First-principles data

formula & space group & system & theory & remark & result \\
\hline
gas-phase silylation Al(CH3CH(CH3)O)(CH3)2 + Si2H6 → Al(SiH3)(CH3)2 + SiH3OCH(CH3)2 & - & - & PBE0-D3(BJ)//ωB97X-D3(BJ) & not checked against measurements & ΔHr(T = 298 K) 54.7 kJ/mol \\
alpha-Al2O3 & R-3c & Se on O's site, neutral, 1e20 defects/cm³ & PBEsol (partly with r2SCAN force constants) + T-matrix and Boltzmann transport & the same calculation in r2SCAN missed its lab check & phonon thermal conductivity normal to the c-axis at 300 K 26.0 W/(m K); κph(300 K) along c 26.0 W/(m K) \\
Ru self-diffusion in bulk Ru & - & - & DFT-r2SCAN & this method missed its lab check & Q (formation + migration) 5.27 eV \\
amorphous In-Ga-Zn-O (In:Ga:Zn = 3:1:2) & - & O atom (bonded to 4 In; 3.14 Å from the defect) at an O vacancy holding one H (charge +1; as H on metal; the missing O was bonded to 3 In and 1 Zn; nearest metals Zn at 2.0 Å, In at 2.2 Å, In at 2.5 Å, In at 2.5 Å and In at 3.6 Å) & LAK on r2SCAN geometries & such values missed their lab check; a learned potential made the glass & ¹⁷O NMR quadrupolar coupling parameter C_Q 2.46 MHz \\
reaction Al(hfac)(CH3)2* → Al(hfac)(CH3)* + CH3* on Rh(111) & - & hfac: hexafluoroacetylacetonate & harmonic transition-state theory on r2SCAN+rVV10//rev-vdW-DF2 & the same calculation in rev-vdW-DF2 missed its lab check on barriers; a bond is so stretched that an adsorbate may be little more than its pieces; the barrier may be far too high, as the path may not begin at the reactant's lowest pose; the path may not begin at the reactant's pose; the slab's lower magnetic state isn't used & log10 of the forward rate constant in s⁻¹ at 200 °C 8.5; log10 of the forward rate constant in s⁻¹ at 300 °C 9.1; log10 of the forward rate constant in s⁻¹ at 400 °C 9.6 \\
InGaZnO4 in the amorphous state & - & O atom (bonded to 2 In and 2 Zn; 2.80 Å from the defect) at interstitial H (charge -1; as H on metal; nearest metals Zn at 1.6 Å, Zn at 1.8 Å, Ga at 2.6 Å, Zn at 2.7 Å and In at 3.2 Å) & HSE06 on r2SCAN geometries & such values missed their lab check; a learned potential made the glass; usually not the lowest form at this charge & ¹⁷O NMR quadrupolar coupling parameter C_Q 3.67 MHz \\
the reaction Al(N(CH3)2)2Cl* → Al(N(CH3)2)Cl* + N(CH3)2* on Al-terminated RuAl(100) & - & - & r2SCAN+rVV10//rev-vdW-DF2 & this method puts whole depositions too far uphill & reaction energy E_rxn, non-interacting separate adsorbates 1.07 eV \\
C & Fd-3m & Cl migration by the interstitial mechanism, path: the lowest for long-range travel, charge -1 & DFT-HSE06 & a change of spin could lower the barrier; the same calculation in r2SCAN missed its lab check & ΔP_min, lowest principal value of the transition-state elastic dipole tensor less the orientational average of the ground-state one (P > 0 for expansion) -19.4 eV; middle principal value of the elastic dipole difference between the transition state and the orientational average of the ground state, positive for expansion 14.2 eV; max. principal value of the migration dipole tensor, transition state minus orientational average of the ground state (> 0 for expansion) 16.9 eV \\
intermediate in the aqueous cleavage of the Ge-F bond of Ge(OH)3-F by HCl & - & 3 further explicit waters, etchant at 1 mol/L, its parts already together, associative path; at this point: adduct & B3LYP-D4/C-PCM & - & germanium–fluorine separation along the bond to the leaving group 1.843 Å; interatomic distance between Ge and Cl in the new bond 2.379 Å; angle between the newly formed bond and the leaving-group bond 179 ° \\
wurtzite ZnO & - & Mo incorporated on the Zn sublattice, defect charge +4, conc. 1E20 cm-3, w/o free-carrier scattering, directional avg. & PBEsol (partly with r2SCAN force constants) + T-matrix and Boltzmann transport & the same calculation in r2SCAN missed its lab check on dopants that give free carriers; the defect's scattering is probably a little low; the change in the bonds probably reaches beyond the atoms calculated; rough, as a distortion around the defect is nearly unstable & κ_lat at 300 K with the defect modeled as a pure force-constant perturbation 17.1 W/(m K) \\
CH3NH2 dissociation into CH3 and NH2 on the Si-terminated (011) surface of IrSi (lattice axes b < a < c) & - & - & optB88-vdW//rev-vdW-DF2 & the same calculation in rev-vdW-DF2 missed its lab check & activation barrier relative to the adsorbed reactant 1.81 eV; Ea,app (from the gas-phase reactant) 0.28 eV \\
splitting of surface-bound SiBr2N(CH3)2 into surface-bound N(CH3)2 and SiBr2 on the Si-terminated (210) face of TiSi (b shortest, a longest) & - & - & r2SCAN+rVV10//rev-vdW-DF2 & the same calculation in rev-vdW-DF2 missed its lab check & activation barrier relative to the adsorbed reactant 0.88 eV \\
Hf0.5Zr0.5O2 (polar orthorhombic Pca2₁) doped with Mg on 3.12% of the cation sublattice and charge-balanced by vacancies on 1.56% of O sites & - & zero external stress, random alloy modelled by one Zr16Hf15MgO63 SQS & HSE06 on r2SCAN+rVV10 geometries & not checked against measurements & calculated band gap (counting any defect levels) 5.25 eV \\
gaseous GeH2Me2⁺ & - & doublet, cation of: dimethylgermane & ωB97X-D3(BJ) & - & H-Ge-H bond angle 116 ° \\
aqueous cleavage of the Si-C bond of Si(OH)3-CH=CH2 (a cluster model of a low-k film, as made or after a plasma) by water & - & pure water, 3 explicit water molecules added, direct adduct-free alternative to the lowest pathway identified & PBE0-D3(BJ)/SMD//B3LYP-D4 & this method missed its lab check & effective activation Gibbs energy at 25 °C (maximum rise above the lowest preceding minimum, reactants included) 157.3 kJ/mol \\
GaN(0001), with three Cl for every four top Ga atoms & - & etch step *GaCl + *N + HF(g) + HF(g) → *GaCl-F + *N-H + HF(g) (HF splitting its H-F bond over GaCl and N, with a second HF as the proton's relay), at a site where one N atom starts bonded to Ga at 1.93, Ga at 1.94, Ga at 1.95, Ga at 1.98 Å, 1.05 nm² cell & r2SCAN+rVV10 & other bonds change too; the polar slab has an unscreened field; the product isn't quite the equation's & ΔE_ZPE for the reaction, from isolated reactants to isolated products 0.12 eV \\
W5Si3 & I4/mcm & - & RPBE & not checked against measurements & combined area of the spin-up and spin-down Fermi surfaces 19.4 Å⁻²; mean Fermi velocity vF 3.90 ×10⁵ m/s; density of states at the Fermi level 0.514 states/(eV atom) \\
a free-standing (-111) film of 3 cation layers cut from monoclinic (P21/c) Hf0.5Zr0.5O2 & - & Hf and Zr in alternate planes, in-plane lattice relaxed, with areas as cut, bare & one-shot HSE06 on r2SCAN+rVV10 orbitals and geometries & not checked against measurements; the k-mesh can miss a band edge & average ionization potential of the two surfaces 7.67 eV; electron affinity χ (two-surface average) 2.33 eV; calculated band gap (counting any surface states) 5.33 eV \\
short-circuited Mo(110)/wurtzite Al0.67Sc0.33N(0001)/Mo(110) capacitor & - & 8 cation planes thick, ordered alloy with zigzag chains of the rarer cation, bcc Mo strained to fit the film, abrupt single-domain model, with 2/3 N added for each outermost cation at its top interface, polarized away from the top interface, planes counted from the interface that the polarization points away from & r2SCAN+rVV10 & not checked against measurements; an electrode reconstructed & N(EF) in cation plane 1 0.022 per eV per cation; N(EF) in cation plane 2 0.0026 per eV per cation; N(EF) in cation plane 3 0.00029 per eV per cation; N(EF) in cation plane 4 9.4e-05 per eV per cation; N(EF) in cation plane 5 0.00026 per eV per cation; N(EF) in cation plane 6 0.0013 per eV per cation \\
4H-SiC & - & Ru interstitial, most favourable atomic arrangement for each defect charge & DFT-HSE06 & not checked against measurements & defect relaxation volume in charge state -1 at EF = E_VBM 17.9 Å^3; relaxation volume for q = -1, EF at the CBM 17.6 Å^3; dΔE_f/dε for (001) in-plane biaxial strain (positive in tension), q = -1, εF = 0 at the VBM -457 meV/%; dE_f/dε for uniaxial stress ∥ [100] (ε > 0 in tension, q = -1, EF = E_VBM, min. over orientations) -206 meV/%; max. dE_f/dε over orientations (uniaxial stress ∥ [100], tensile ε > 0, q = -1, EF = E_VBM) -141 meV/% \\
reaction Mo((CH3)3CN)2(N(CH3)2)2* → Mo(CH3C(CH2)(CH3)N)((CH3)3CN)(N(CH3)2)2* + H* on Si-terminated hexagonal MoSi2(10-11) & - & - & harmonic transition-state theory on optB88-vdW//rev-vdW-DF2 & the same calculation in rev-vdW-DF2 missed its lab check on barriers; a lower path, on which other bonds change too, may exist & log10 of the forward rate constant in s⁻¹ at 200 °C -3.2; log10 of the forward rate constant in s⁻¹ at 300 °C -0.5; log10 of the forward rate constant in s⁻¹ at 400 °C 1.5; log10 of the site-normalized backward rate constant in s⁻¹ at unit coverages, 300 °C -5.6; log10 of the probability of reaction per surface impingement from the gas at 300 °C -4.6 \\
NbBe12 & I4/mmm & r2SCAN-relaxed structure & r2SCAN + spin-orbit coupling + Boltzmann transport with a constant relaxation time & the same calculation in r2SCAN missed its lab check on Hall coefficients for a constant mean free path & ordinary RH at 295 K (H ∥ a, low-field limit, negative if electron-like) 4.43 ×10⁻¹⁰ m³/C; ordinary Hall coefficient R0 in the low-field limit (T = 295 K, H ∥ c, negative for electrons) 9.26 ×10⁻¹⁰ m³/C; directionally averaged low-field Hall coefficient R0 at T = 295 K 6.04 ×10⁻¹⁰ m³/C \\
Au2Be & I4/mmm & - & RPBE + Boltzmann transport & the same calculation in r2SCAN missed its lab check & electron-phonon resistivity at 673 K along [100] 21.6 μΩ-cm; c-axis phonon-limited resistivity at 673 K 21.2 μΩ-cm; orientationally averaged phonon-limited resistivity at 673 K 21.4 μΩ-cm \\
the gas-phase oxidative addition Ru(chd)(CO)2 + H2O → RuH(chd)(OH)(CO)2 & - & chd: 1,3-cyclohexadiene & transition-state theory with Eckart tunneling on PW6B95-D3(BJ)//ωB97X-D3(BJ) & the same calculation in ωB97M-V missed its lab check on rates; part of the path wasn't followed, so the barrier may be higher; may be far slower at low pressure & log₁₀[k∞(100 °C)/(cm³ molec⁻¹ s⁻¹)] -29.2; log₁₀[k∞(200 °C)/(cm³ molec⁻¹ s⁻¹)] -25.9; log₁₀[k∞(300 °C)/(cm³ molec⁻¹ s⁻¹)] -23.7; log₁₀[k∞(400 °C)/(cm³ molec⁻¹ s⁻¹)] -22.2 \\
N on Se's site in free-standing monolayer 2H-WSe2 & - & - & DFT-HSE06 & - & q at EF = E_VBM + Eg/2 -1 e; most positive stable charge state 0.00 e; lower end of the range of stable charges -1 e \\
O-enriched TiN(001)/monoclinic HfO2(010)/TiN(001) heterostructure (O excess of 3.7 nm⁻²) & - & Hf atom (bonded to 7 O at 2.16 to 2.30 Å and 1 C at 2.25 Å; bonded to the added C; 3.1 Å into the monoclinic HfO2(010) from the electrode's outer plane) at C on O's site (2.2 Å into the monoclinic HfO2(010) from the electrode's outer plane) in a stack & LAK ΔSCF on r2SCAN geometries & atoms' shifts narrowly missed their lab check; one small model of the interface; the oxide's binding energies are probably too high & Fermi-referenced Hf 4f binding energy of the solid minus the vacuum-referenced value for HfF4 gas -8.44 eV \\
decomposition of B2* to 2 B* on Si-terminated NbSi2(10-12) & - & - & RPBE//rev-vdW-DF2 & not checked against measurements & reaction energy E_rxn, non-interacting separate adsorbates -0.74 eV \\
Ni5Al3 & Cmmm & antisite–interstitial pair (Al_Ni + Ni_i), most stable such configuration identified, in the a < b setting & r2SCAN + dilute-defect thermodynamics & not checked against measurements & effective formation energy at 300 °C in the stoichiometric crystal 4.07 eV; E_f^eff (300 °C, 0.2 at.% excess Al) 3.80 eV; E_f^eff (300 °C, 0.2 at.% excess Ni) 4.34 eV \\
Cu2O(100) surface bearing 5.6 bridging OH groups per nm², representing the native oxide of copper & - & reaction [C2H5O]* + MoCl5 → Cl* + [C2H5O]MoCl4 at a full inhibitor layer of ethanol (bound by EtOH + OH* → C2H5O* + H2O; 5.6 per nm²), cell footprint 1.43 nm², gas pressure set to 10 Pa & transition-state theory on r2SCAN+rVV10 & not checked against measurements; from a constrained structure, not a true saddle; the adsorbed precursor is ionized, so this holds only at about one per cell; with estimated vibrations & activation energy of the reaction from the adsorbed state, from the local Arrhenius slope at 400 °C 0.50 eV; log10 A (s⁻¹), reaction from the adsorbed state, 400 °C 13.1; log k (base 10, k in s⁻¹) for the surface reaction from the adsorbed state at 400 °C 9.4 \\
e + Fe(OH) → Fe+ + OH- + e (ion-pair production, gas phase) & - & - & CCSD(T)//ωB97X-D3(BJ) & not checked against measurements; a ground state's spin is unsure & thermodynamic energy threshold E_thr at 0 K 9.56 eV \\
*CH2CCH2 + *O → *CH2CCH + *OH on Mo(111) & - & - & r2SCAN+rVV10//rev-vdW-DF2 & the same calculation in rev-vdW-DF2 missed its lab check & activation barrier with respect to the separately adsorbed reactants 1.08 eV \\
amorphous In-Ga-Zn-O (In:Ga:Zn = 4:1:1) & - & O atom (bonded to 1 In, 1 Ga and 2 Zn; 3.25 Å from the defect) at interstitial H (charge +1; as a hydroxyl; nearest metals In at 2.3 Å, In at 2.6 Å, Zn at 2.6 Å, In at 2.6 Å and In at 2.8 Å) & LAK on r2SCAN geometries & such values missed their lab check; a learned potential made the glass & ¹⁷O NMR quadrupolar coupling parameter C_Q 3.48 MHz \\